DFT results

Calculations on the solution-phase reaction CH$_{3}$COOH + SiF$_{2}$(OH)(OSiH$_{3}$) → SiF$_{2}$(OH)(OC(O)(CH$_{3}$)) + SiH$_{3}$(OH) (solvent: water) (undissociated molecules at 1 mol/L in pure water, no explicit solvent) with DLPNO-CCSD(T)/CBS//B3LYP-D4 plus ωB97M-V/SMD solvation (remark: checked against only a few measurements) yield a Gibbs energy of reaction at 25 °C of 35.8 kJ/mol. With scalar-relativistic CCSD(T), we obtain for the Sr + Y system (two neutral atoms in free space) (lowest electronic state found, relative to the separate atoms) (remark: not checked against measurements) an interaction energy (0.3 Å apart) of 9327.8 eV, an interaction energy (0.35 Å apart) of 6219.8 eV, an interaction energy (0.6 Å apart) of 1245.8 eV, an interaction energy (0.7 Å apart) of 742.5 eV, an interaction energy (0.8 Å apart) of 473.7 eV and an interaction energy (0.9 Å apart) of 312.6 eV. Calculations on Si–N bond cleavage in Si(OH)$_{3}$-NHBH$_{2}$ (a cluster model of SiBN) by HF together with H$_{3}$O⁺ in aqueous solution (3 further explicit waters, etchant at 1 mol/L, its parts already together, associative path) with B3LYP-D4/C-PCM (remark: this method missed its lab check; ωB97M-V's Si-N barriers are far below those from measured etch rates) yield a Gibbs energy rise at 25 °C (between the two points that set ωB97M-V's barrier) of 66.8 kJ/mol. Calculations on Al on Pt's site in a stack of monoclinic HfO2(010) between Pt(111) electrodes (in the electrode's outer plane at interface 1, at a site bonded to 1 O + 9 Pt, 9.4×10¹³ per cm²) with HSE06 hybrid DFT (remark: one site in one model; run without spin) yield a Bader charge of the Al atom of 2.25 e. Calculations on the initial uptake of trimethylaluminium after the inhibitor butanethiol (100 Pa; a layer with a one-molecule gap in each cell wherever it stays) on pristine Cu(111) compared to a-SiO$_{2}$ with a surface OH density of 4.1 per nm² (precursor at 10 Pa) with transition-state theory on r2SCAN+rVV10 (no better than guessing on published processes) (remark: this method missed its lab check on sticking probabilities; first steps on ideal surfaces, not a film's selectivity; one patch of a glass that a learned potential made; the limits are for a further step that takes 1 s or no time; the slab has a lower form; this approach missed its lab check on selectivity; uptake on Cu(111) may be too high) yield a lower limit of log10 of the uptake rate on Cu(111) over that on SiO2 (150 °C) of -10.7, a lower limit of log10 of the uptake rate on Cu(111) over that on SiO2 (250 °C) of -9.5, a upper limit of log10 of the uptake rate on Cu(111) over that on SiO2 (150 °C) of -3.4 and a upper limit of log10 of the uptake rate on Cu(111) over that on SiO2 (250 °C) of -3.6. With CCSD(T)//ωB97X-D3(BJ), we obtain for dissociative electron attachment to gas-phase C$_{2}$F$_{3}$I yielding CFICF⁻ + F (parent molecule: trifluoroiodoethylene) (remark: not checked against measurements) a thermochemical threshold energy at 0 K of 2.66 eV. With HSE06 + Boltzmann transport with a constant mean free path, we obtain for BaAu$_{2}$Sn$_{2}$ (P4/nmm) (r2SCAN structure) (remark: not checked against measurements) a transverse orbital magnetoresistance Δρ/ρ (averaged over three axes, with field times mean free path at 100 T nm) of 3.3 %, a transverse orbital magnetoresistance Δρ/ρ (averaged over three axes, with field times mean free path at 1000 T nm) of 65 %, a longitudinal orbital magnetoresistance Δρ/ρ (averaged over three axes, with field times mean free path at 100 T nm) of 1.6 % and a longitudinal orbital magnetoresistance Δρ/ρ (averaged over three axes, with field times mean free path at 1000 T nm) of 20 %. Calculations on the reaction 1/2 [CoCl2]2(g) + HCHO(g) → Co(s) + CO(g) + 2 HCl(g) with r2SCAN+rVV10//rev-vdW-DF2 (remark: this method missed its lab check, putting depositions too far uphill) yield an electronic reaction energy of 0.26 eV, a reaction free energy with each gas at 1 bar (200 °C) of -0.69 eV, a reaction free energy with each gas at 1 bar (300 °C) of -0.85 eV and a reaction free energy with each gas at 1 bar (400 °C) of -1.02 eV. Calculations on substitutional Na on the Mg site in MgO (Fm$\bar{3}$m) (in the growth that favours it most, with chemical potentials relative to the elements of -1.48 eV for Na and -4.85 eV for Mg) with r2SCAN with HSE06 band edges + a polaron self-interaction correction (remark: not checked against measurements) yield a formation energy with Fermi level at valence band top (charge 0) of 1.44 eV. Calculations on the Fe + Co system (two neutral atoms in free space) (lowest electronic state found, relative to the separate atoms) with scalar-relativistic LDA (remark: not checked against measurements) yield an interaction energy (1.2 Å apart) of 15.33 eV, an interaction energy (1.3 Å apart) of 7.241 eV, an interaction energy (1.4 Å apart) of 2.277 eV, an interaction energy (1.5 Å apart) of -0.846 eV, an interaction energy (1.6 Å apart) of -2.744 eV and an interaction energy (1.8 Å apart) of -4.207 eV. With r2SCAN+rVV10, we obtain for an O atom (in CO; bonded to C, and to W of the surface) of reacted CO2 (split into CO (on W) and O (on W)) on bare (110)-oriented tungsten surface (coverage 0.88 per nm²) (remark: other products may be lower) a bond length O-C of 1.26 Å, a bond length O-W (to the surface) of 2.18 Å and a height above the adsorbate-free surface's top heavy atom of 2.1 Å. With LAK on r2SCAN geometries, we obtain for an In atom (bonded to 5 O and 1 H; to 5 O without the defect; 1.95 Å from the defect) at interstitial H (charge -1; as H on metal; nearest metals Zn at 1.7 Å, In at 2.0 Å, Ga at 2.4 Å, Zn at 3.0 Å and Ga at 3.1 Å) in non-crystalline InGaZnO$_{4}$ formed by cooling at 3 kelvin per picosecond (remark: such values missed their lab check, which had only other elements; a learned potential made the glass; usually not the lowest form at this charge; the sign means little, as η is near 1) a quadrupole coupling C_Q of ¹¹⁵In of 222 MHz. Calculations on the reaction [C2H3O2]* + MoO2Br2 → Br* + [C2H3O2]MoO2Br* at a full inhibitor layer of acetic acid (bound by AcOH + OH* → C2H3O2* + H2O; 5.4 per nm²) on amorphous Al2O3 with 7.2 OH per nm² (1.11 nm² cell) with HSE06-D3(BJ)//r2SCAN+rVV10 (remark: not checked against measurements; a chelated product may be lower; includes a rearrangement of the surface; one patch of a glass that a learned potential made; other bonds change too; the reference layer relaxed to a lower form; the slab has a lower form) yield a reaction energy (from the separated reactants to the adsorbed products) of 0.27 eV. Calculations on the gas-phase dissociation GaHMe2 → GaHMe + CH3 with r2SCAN-D4//ωB97X-D3(BJ) (remark: not checked against measurements) yield a bond dissociation energy at 0 K of 2.98 eV. With ωB97M-V//r2SCAN+rVV10, we obtain for octafluorocyclobutane adsorbed on bare Si(100), with buckled dimers (p(2×2)) (coverage 0.85 per nm², intact) (remark: the same calculation in r2SCAN+rVV10 missed its lab check; at best metastable, as a reacted form is lower in r2SCAN+rVV10) an adsorption energy (negative if bound) of -0.44 eV. Calculations on the complex formed by the O vacancy and substitutional In on the Hf site in monoclinic HfO$_{2}$ (P2$_{1}$/c) (on the O site with 3 Hf neighbours at a mean 2.08 Å, net spin 0 μB at charge -1 and 1 μB at charge -2) with r2SCAN meta-GGA (remark: one charge would lose its carrier to a band) yield a mass-weighted displacement ΔQ between the charge states (-1/-2) of 2.26 amu^½ Å and a largest displacement of an atom between the charge states (-1/-2) of 0.14 Å. Calculations on the uncharged aqueous species [ReO$_{2}$F$_{3}$(HF)] (distorted octahedral, singlet) with B3LYP-D4/C-PCM with no outer waters yield a shortest bond length from Re to F of 1.875 Å, a longest bond length from Re to F of 1.913 Å, a bond length from Re to HF of 2.532 Å, a shortest bond length from Re to oxo of 1.673 Å and a longest bond length from Re to oxo of 1.691 Å. With B2GP-PLYP-D3(BJ)//ωB97X-D3(BJ), we obtain for the electron-impact fragmentation of PCl$_{2}$(SH) gas into the cation PCl(SH)⁺ and the atomic anion Cl⁻ (remark: not checked against measurements) a thermochemical threshold energy at 0 K of 7.56 eV. Calculations on an O atom (bonded to 1 In and 2 Zn; to 2 In and 2 Zn without the defect; 2.71 Å from the defect) at an O vacancy holding one H (charge -1; as H on metal; the missing O was bonded to 3 In and 1 Zn; nearest metals In at 1.9 Å, In at 2.2 Å, In at 2.2 Å, In at 2.4 Å and Zn at 2.9 Å) in amorphous oxide with a metal composition of In:Ga:Zn = 4:2:3 with HSE06 on r2SCAN geometries (remark: such values missed their lab check; a learned potential made the glass; it may ionize in a larger cell; metals trap two of the electrons, and in HSE06 such forms are almost never as stable as charge +1) yield a quadrupole coupling C_Q of ¹⁷O of 4.01 MHz. With r2SCAN ΔSCF on r2SCAN+rVV10 geometries, we obtain for a surface O atom (bonded to Si, and to B of the adsorbate; 2.3 Å below the adsorbate-free surface's top heavy atom) beside reacted BF3 (split into BF2 (on O) and F (on Si)) on amorphous SiO2 with 4.1 OH per nm² (coverage 0.69 per nm²) (remark: its lab check passed, but had no case like this; one small patch, and a learned potential made the glass; the surface is metastable, as it has a lower form; other products may be lower) a core-level O 1s binding energy (from the vacuum level of the adsorbate-free surface, calibrated to one measured line) of 538.72 eV, a core-level O 1s binding-energy shift (relative to the substrate's own line) of 0.51 eV, an initial-state part of the O 1s shift (relative to the substrate's own line) of 0.21 eV and a final-state (screening) part of the O 1s shift (relative to the substrate's own line) of 0.30 eV. Calculations on Sr$_{3}$Tl$_{5}$ (Cmcm) (r2SCAN structure, axes b < a < c) with r2SCAN+SOC yield a mean Fermi velocity of 3.29 ×10⁵ m/s. With DFT-LDA, we obtain for magnesium- and silicon-codoped wurtzite AlN, with 8.33% and 8.33% of cation sites occupied, respectively ((0001) film at -3% biaxial strain, one quasi-random Al40Mg4Si4N48 cell, single domain) (remark: not checked against measurements) an elastic constant C11 of 435 GPa, an elastic constant C12 of 184 GPa, an elastic constant C13 of 117 GPa, an elastic constant C33 of 438 GPa and an elastic constant C44 of 96 GPa. Calculations on boron- and gadolinium-codoped wurtzite AlN, with 12.5% and 12.5% of cation sites occupied, respectively (stress-free, one quasi-random Al36B6Gd6N48 cell, single domain) with r2SCAN+rVV10 (remark: not checked against measurements) yield a piezoelectric constant e33 of 1.56 C/m², a piezoelectric constant e31 of -0.58 C/m², a piezoelectric constant e15 of -0.46 C/m² and a piezoelectric constant e31,f of a clamped film of -1.24 C/m². Calculations on an interstitial O atom in ordered In$_{0.75}$Al$_{0.25}$As (P$\bar{4}$3m) (an ordered alloy, with the pure elements as reservoirs) with rev-vdW-DF2 with HSE06 band edges (remark: a lower state may be missing; not checked against measurements) yield a formation energy with Fermi level in mid gap of -1.78 eV and a most stable charge with Fermi level in mid gap of 0.00 e. Calculations on gas-phase silyl group transfer between WOCl$_{4}$ and SiH$_{4}$ producing WO(SiH$_{3}$)Cl$_{3}$ and HCl with ωB97X-D3(BJ) yield a W-Si distance (new bond in the first product) of 2.57 Å, a W-Si Mayer bond order (new bond in the first product) of 0.90, a Hirshfeld charge on the W in the first product of 0.58 e, a H-Cl distance (new bond in the second product) of 1.28 Å and a H-Cl Mayer bond order (new bond in the second product) of 0.99. Calculations on gaseous SiHF2 (name: difluorosilyl radical) with B2GP-PLYP-D3(BJ)//ωB97X-D3(BJ) (remark: not checked against measurements) yield a vertical ionization energy of 9.67 eV, a vertical electron affinity of 0.97 eV and an anion vertical detachment energy of 2.20 eV. With PBEsol (partly with r2SCAN force constants) + T-matrix and Boltzmann transport, we obtain for substitutional S on the O site in wurtzite ZnO (neutral, 1e20 defects/cm³, averaged over directions) (remark: the same calculation in r2SCAN missed its lab check) a lattice thermal conductivity at 200 K of 59.5 W/(m K), a lattice thermal conductivity at 400 K of 27.4 W/(m K) and a lattice thermal conductivity at 600 K of 17.0 W/(m K). With HSE06 + Boltzmann transport with a constant relaxation time, we obtain for Hf$_{2}$Hg (I4/mmm) (r2SCAN structure) (remark: the same calculation in r2SCAN missed its lab check on Hall coefficients for a constant mean free path; the lattice has imaginary phonons at 295 K in one or more functionals; the mean Hall coefficient's sign depends on the scattering that is assumed) an ordinary weak-field Hall coefficient at 295 K (negative if electron-like) (field along a) of -2.07 ×10⁻¹⁰ m³/C, an ordinary weak-field Hall coefficient at 295 K (negative if electron-like) (field along c) of 0.733 ×10⁻¹⁰ m³/C and an ordinary weak-field Hall coefficient at 295 K (negative if electron-like) (averaged over directions) of -1.13 ×10⁻¹⁰ m³/C. Calculations on decomposition of surface-bound SiHN(CH$_{3}$)$_{2}$ to N(CH$_{3}$)$_{2}$* and SiH* on Ru/Si-terminated CsCl-type RuSi (110) with rev-vdW-DF2 (remark: not checked against measurements) yield a reaction energy (each species adsorbed separately) of 0.96 eV. With harmonic transition-state theory on rev-vdW-DF2, we obtain for the reaction SiH3I* → SiH2I* + H* on Si/Ti-terminated Ti5Si3(0001) (remark: this method missed its lab check on barriers; the program warned about an electronic state; the barrier may be too low, as DFT didn't follow the whole path; it probably has a faster way to split) a log10 of the backward rate constant in s⁻¹ (300 °C, per site at unit coverages) of 0.8 and a log10 of the reaction probability per collision from the gas (300 °C) of 0.0. Calculations on an O atom (bonded to 4 In at 2.11 to 2.36 Å) in amorphous In-Ga-Zn oxide (In:Ga:Zn = 10:1:1) (defect-free, quenched sample 4) with LAK on r2SCAN geometries (remark: such values missed their lab check; a learned potential made the glass) yield a quadrupole coupling C_Q of ¹⁷O of 2.51 MHz. With HSE06 hybrid DFT, we obtain for H at an interstitial site in amorphous In-Ga-Zn oxide (In:Ga:Zn = 1:2:1 at. ratio) (remark: a learned potential made the glass; not checked against measurements; leaves out levels buried in the valence band; some of its traps are shallow in r2SCAN, and may ionise in a larger cell) a standard deviation over sites of the filled Kohn-Sham defect level (charge -1, as a hydroxyl beside two trapped electrons) of 0.52 eV.